DFT results

We ran DD-r²SCANH with spin-orbit coupling on RbLiHgTe2 (I-4m2) and found that its calculated band gap is 1.50 eV.